DFT (r2SCAN) run on Hf-Zr-In compound HfZr5In6 in Immm, Ta_Zr (site 3 of 3), 1 of 15 replaced finished: electronic density of states near the Fermi level (within about 0.4 eV) = 0.578 states/eV per atom
hybrid DFT (HSE06) run on Hf4NbC2N3 in Cm, Si_C (site 1 of 2), 1 of 6 replaced finished: electronic density of states near the Fermi level (within about 0.4 eV) = 0.225 states/eV per atom
DFT (PBEsol) run on Heusler FeCo2Ge in Fm-3m, Ti_Co, 1 of 16 replaced (remark: doubtful) finished: electronic density of states near the Fermi level (within about 0.4 eV) = 1.046 states/eV per atom, spin polarization ratio near the Fermi energy = -59.43 %, net magnetic moment of the simulation cell (spin only) = 39.9 Bohr magnetons, largest single-site spin moment (m_max) = 2.840 Bohr magnetons
r2SCAN+SOC run on Zr-In compound ZrIn6 in Fm-3m, Ag_In, 1 of 24 replaced finished: electronic density of states near the Fermi level (within about 0.4 eV) = 0.484 states/eV per atom
DFT (r2SCAN) run on La2Au3Zn6 in P31m, neutral La-on-Zn antisite (8-fold site), 33-atom cell finished: electronic density of states near the Fermi level (within about 0.4 eV) = 0.534 states/eV per atom
DFT (r2SCAN) run on cobalt niobium germanide CoNbGe2 in P4/nmm, Ge_i⁰, cell size N_atoms = 32 finished: electronic density of states near the Fermi level (within about 0.4 eV) = 0.560 states/eV per atom
DFT (PBEsol) run on AlB2-type TiB2, Nb_Ti, 4.17% Nb doping finished: electronic density of states near the Fermi level (within about 0.4 eV) = 0.155 states/eV per atom
vdW-DF-C09 run on Ta4AlC3 MAX phase finished: electronic density of states near the Fermi level (within about 0.4 eV) = 0.313 states/eV per atom
BEEF-vdW run on iron cobalt boride Fe5Co3B4 in Cm finished: electronic density of states near the Fermi level (within about 0.4 eV) = 0.774 states/eV per atom, spin polarization ratio near the Fermi energy = -32.55 %, largest single-site spin moment (m_max) = 2.236 Bohr magnetons
DFT (PBEsol) run on FeRhNi6 in P-6m2, neutral Rh-on-Ni antisite (site 2 of 2), 24-atom cell finished: electronic density of states near the Fermi level (within about 0.4 eV) = 1.192 states/eV per atom, spin polarization ratio near the Fermi energy = -45.97 %, net magnetic moment of the simulation cell (spin only) = 22.67 Bohr magnetons, largest single-site spin moment (m_max) = 2.938 Bohr magnetons
DFT (r2SCAN) run on Sc6Ag5Cu in Immm, neutral Ag-on-Sc antisite (next to 7 Ag, 1 Cu and 6 Sc), 24-atom cell finished: electronic density of states near the Fermi level (within about 0.4 eV) = 0.742 states/eV per atom
r2SCAN+SOC run on strontium palladium phosphide SrPd3P in C2/m, Au_Pd (12-fold site), 1 of 18 replaced finished: electronic density of states near the Fermi level (within about 0.4 eV) = 0.389 states/eV per atom
DFT (PBEsol) run on cesium titanium selenide CsTi5Se8 in C2/m, As_Se (site 3 of 4), 1 of 16 replaced finished: electronic density of states near the Fermi level (within about 0.4 eV) = 0.637 states/eV per atom
r2SCAN+SOC run on Ru-Zn-Cd compound RuZn4Cd2 in I4/mmm finished: electronic density of states near the Fermi level (within about 0.4 eV) = 0.356 states/eV per atom
optB88-vdW run on CsCl-type CoGa, Ta_Ga, 1 of 16 replaced finished: electronic density of states near the Fermi level (within about 0.4 eV) = 0.583 states/eV per atom, spin polarization ratio near the Fermi energy = 15.91 %, net magnetic moment of the simulation cell (spin only) = 4.018 Bohr magnetons, largest single-site spin moment (m_max) = 0.318 Bohr magnetons
optPBE-vdW run on CoPtGeSi in Pmc21, Ni substituting for Co, 1 in 8 finished: electronic density of states near the Fermi level (within about 0.4 eV) = 0.287 states/eV per atom
HISS run on scandium cobalt iron silicide ScCoFeSi2 in I-4m2, Os_Fe, 1 of 5 replaced finished: electronic density of states near the Fermi level (within about 0.4 eV) = 0.291 states/eV per atom
vdW-DF2 run on Sr-Pd-Zn-Ga compound SrPdZnGa2 in I-4m2, Va_Pd⁰, cell size N_atoms = 25 finished: electronic density of states near the Fermi level (within about 0.4 eV) = 0.500 states/eV per atom
SG4 run on Au-Cu-In-Sn compound Au5Cu2InSn8 in P-1, Pd_Cu, 1 of 4 replaced finished: electronic density of states near the Fermi level (within about 0.4 eV) = 0.386 states/eV per atom
BEEF-vdW run on Ti-Ta-Pt-Al compound TiTaPtAl3 in Amm2, Ni_Pt, 1 of 6 replaced finished: electronic density of states near the Fermi level (within about 0.4 eV) = 0.503 states/eV per atom
rev-vdW-DF2 run on ordered TiS0.5SeTe0.5 in Pm finished: electronic density of states near the Fermi level (within about 0.4 eV) = 0.408 states/eV per atom
DFT (r2SCAN) run on YIn3Te4 in R-3m, neutral Te vacancy (next to 3 In and 3 Y), 32-atom cell finished: electronic density of states near the Fermi level (within about 0.4 eV) = 0.288 states/eV per atom
HISS run on Ti3ZnC2 MAX phase, Va_Zn⁰, cell size N_atoms = 48 finished: electronic density of states near the Fermi level (within about 0.4 eV) = 0.295 states/eV per atom
SOGGA11 run on Mg2Pt9Ag in P4/mmm finished: electronic density of states near the Fermi level (within about 0.4 eV) = 0.781 states/eV per atom
DFT (PBEsol) run on calcium platinum boride CaPt3B in P-6m2, O_i⁰, cell size N_atoms = 30 finished: electronic density of states near the Fermi level (within about 0.4 eV) = 0.281 states/eV per atom
DFT (PBEsol) run on FeNi2InC in P4/mmm, neutral C vacancy, 30-atom cell (remark: not the ground state; doubtful) finished: electronic density of states near the Fermi level (within about 0.4 eV) = 0.641 states/eV per atom, spin polarization ratio near the Fermi energy = 0.02 %, net magnetic moment of the simulation cell (spin only) = 0.468 Bohr magnetons, largest single-site spin moment (m_max) = 1.252 Bohr magnetons
DFT (r2SCAN) run on Ag-Al compound AgAl in Fd-3m finished: electronic density of states near the Fermi level (within about 0.4 eV) = 0.329 states/eV per atom
MS-B86bl run on Nb-Pt compound Nb2Pt3 in Fmmm finished: electronic density of states near the Fermi level (within about 0.4 eV) = 0.591 states/eV per atom
hybrid DFT (HSE06) run on Sc-Ru-Cu compound Sc3Ru2Cu in P4/mmm, Ni_Ru, 25% Ni doping finished: electronic density of states near the Fermi level (within about 0.4 eV) = 0.472 states/eV per atom
BLYP run on BaPd2PSb in I4/mmm, Va_Pd⁰ (next to 4 Sb), cell size N_atoms = 30 finished: electronic density of states near the Fermi level (within about 0.4 eV) = 0.420 states/eV per atom
MVS run on yttrium nickel titanium germanide Y2Ni3TiGe4 in C222, Ga_Ge (site 1 of 3), 1 of 12 replaced finished: electronic density of states near the Fermi level (within about 0.4 eV) = 0.469 states/eV per atom
DFT (r2SCAN) run on Pt-Ni-Al compound Pt3Ni4Al7 in P4/mmm, Ga_Al (site 4 of 4), 3.57% Ga doping finished: electronic density of states near the Fermi level (within about 0.4 eV) = 0.388 states/eV per atom